When a substitutional Mo impurity at the vanadium site in C1 N2 Ti2 V1 in I4/mmm, #139 (substitution level 1/5) is calculated with DFT-r2SCAN, the energy of substitution is 1.37 eV.
When Mg substituting for Na in NaSeAsS in Cc (1 in 8) is calculated with DFT-r2SCAN, the energy of substitution is 0.00 eV.
When P substituting for As in Na2RaAs2 in I4/mmm (1 in 18) is calculated with DFT-HSE06 (remark: doubtful: it includes the strain energy of another functional's geometry), the energy of substitution is 0.28 eV.
When a substitutional Sn impurity at the Mg site in Mg1 Mn1 P1 in P4/nmm, #129 (substitution level 1/8) is calculated with DFT-PBEsol, the energy of substitution is 1.36 eV.
We ran DFT-r2SCAN on a substitutional Sn impurity at the In site in Ga2 In1 N3 in Pmn2₁, #31 (substitution level 1/4) and found that its energy of substitution is 1.14 eV.
When a substitutional Ta impurity at the Nb site (site 3 of 7) in Nb13 Ti3 in Amm2, #38 (substitution level 1/26) is calculated with DFT-PBEsol, the energy of substitution is 0.02 eV.
We ran BEEF-vdW on a substitutional Sr impurity at the La site in fergusonite LaNbO₄ in C2/c, #15 (substitution level 1/4) (remark: doubtful: it includes the strain energy of another functional's geometry) and found that its energy of substitution is 3.64 eV.
When a substitutional Mo impurity at the Fe site in delta-FeAl₃Si₂ in Pbcn, #60 (substitution level 1/4) is calculated with WC (remark: doubtful: it includes the strain energy of another functional's geometry), the energy of substitution is 1.40 eV.
When a substitutional Fe impurity at the Si site in orthorhombic Ba₂SiO₄ in Pnma, #62 (substitution level 1/4) is calculated with r2SCAN+rVV10, the energy of substitution is 5.95 eV.
When a substitutional Sb impurity at the Zn site (site 1 of 4) in Cd2 Se1 Te5 Zn4 in P1, #1 (substitution level 1/8) is calculated with mBEEF (remark: doubtful: it includes the strain energy of another functional's geometry), the energy of substitution is 2.48 eV.
We ran MACE-MPA-0 (machine-learned potential) on a substitutional Cd impurity at the In site in Ga1 In2 P2 Sb1 in I4̄m2, #119 (substitution level 1/10) and found that its energy of substitution is 0.02 eV.
We ran DFT (LDA) on a substitutional S impurity at the F site in Ca1 F6 Rb2 Zn1 in Fm3̄m, #225 (substitution level 1/24) (remark: doubtful: it includes the strain energy of another functional's geometry) and found that its energy of substitution is 6.57 eV.
We ran DFT-HSE06 on a substitutional Re impurity at the In site in corundum-type In₂O₃ in R3̄c, #167 (substitution level 1/16) (remark: doubtful: it includes the strain energy of another functional's geometry) and found that its energy of substitution is 2.44 eV.
We ran DFT-r2SCAN on a substitutional Hg impurity at the Cu site (site 1 of 2) in Cu3 P1 Se4 in Pmn2₁, #31 (substitution level 1/12) and found that its energy of substitution is 1.06 eV.
When a substitutional Gd impurity at the Hf site (10-fold site) in Hf3 Te2 in I4/mmm, #139 (substitution level 1/15) is calculated with PET-OMat-S (machine-learned potential) (remark: doubtful: it includes the strain energy of another functional's geometry), the energy of substitution is 0.78 eV.
When a substitutional As impurity at the S site (site 2 of 4) in Cd8 S4 Se1 Te3 in Pm, #6 (substitution level 1/8) is calculated with optB86b-vdW (remark: doubtful: it includes the strain energy of another functional's geometry), the energy of substitution is 1.88 eV.
We ran HSE06+D3(BJ) on Zr substituting for Sb (3-fold site) in stibnite Sb2S3 in Pnma (1 in 16) (remark: doubtful: it includes the strain energy of another functional's geometry) and found that its energy of substitution is -3.05 eV.
We ran DFT-r2SCAN on a substitutional Sn impurity at the Sc site in Al1 N5 Sc4 in I4/m, #87 (substitution level 1/12) and found that its energy of substitution is 5.43 eV.
We ran rev-vdW-DF2 on a substitutional Sr impurity at the Ca site in As1 Ca1 N1 Ni1 in P4/nmm, #129 (substitution level 1/8) (remark: doubtful: it includes the strain energy of another functional's geometry) and found that its energy of substitution is 0.21 eV.
When a substitutional Zr impurity at the Ti site in Ti₂GaN MAX phase (substitution level 1/16) is calculated with r2SCAN+SOC, the energy of substitution is 0.47 eV.
We ran MS1 on W substituting for Sc in Sc2Pd5Al in Pbam (1 in 8) (remark: doubtful: it includes the strain energy of another functional's geometry) and found that its energy of substitution is 4.41 eV.
When a substitutional Bi impurity at the Mo site (site 2 of 2) in Mo3 Se8 Ta1 in Imm2, #44 (substitution level 1/6) is calculated with DFT-r2SCAN (remark: doubtful: it includes the strain energy of another functional's geometry), the energy of substitution is 4.74 eV.
We ran DFT-PBEsol on a substitutional N impurity at the S site (next to 2 Mo and 1 W) in a sheet of Mo1 S2 Se2 W1 (substitution level 1/12) and found that its energy of substitution is 1.84 eV.
We ran DFT (LDA) on a substitutional Sn impurity at the In site (site 2 of 4) in Al1 In4 P1 Sb4 in Cm, #8 (substitution level 1/12) (remark: doubtful: it includes the strain energy of another functional's geometry) and found that its energy of substitution is 0.74 eV.
We ran PET-MAD-S 1.6 (machine-learned potential) on a substitutional F impurity at the C site in Mo₂GaC MAX phase (substitution level 1/8) and found that its energy of substitution is 0.02 eV.
We ran DFT-HSE06 on a substitutional Au impurity at the Ru site (next to 8 Al, 2 Co, 1 Ni and 3 Ru) in Al6 Co1 Ni2 Ru3 in Amm2, #38 (substitution level 1/6) and found that its energy of substitution is 1.17 eV.
We ran DFT-HSE06 on a substitutional Ag impurity at the Au site in Au1 Rh3 Zn4 in Pmmm, #47 (substitution level 1/4) and found that its energy of substitution is 0.37 eV.
We ran SevenNet-0 (machine-learned potential) on a substitutional Si impurity at the O site (site 1 of 3) in gamma-Ti₃O₅ (substitution level 1/20) and found that its energy of substitution is 7.85 eV.
When a substitutional Au impurity at the Cu site in Co1 Cu1 Fe1 Ge2 in P2/c, #13 (substitution level 1/6) is calculated with DFT-HSE06, the energy of substitution is 0.78 eV.
When a substitutional vanadium impurity at the Zr site in Hf3 N8 Nb1 Zr3 in R3̄m, #166 (substitution level 1/6) is calculated with DFT-PBEsol, the energy of substitution is 2.18 eV.
We ran SevenNet-0 (machine-learned potential) on Al substituting for Ga in Ti3Cu2Ga in P4/mmm (1 in 4) and found that its energy of substitution is 0.06 eV.
When a substitutional Ni impurity at the Co site in Co1 Ir1 La1 Si2 in I4̄m2, #119 (substitution level 1/5) is calculated with DFT-HSE06 (remark: doubtful: it includes the strain energy of another functional's geometry), the energy of substitution is -0.29 eV.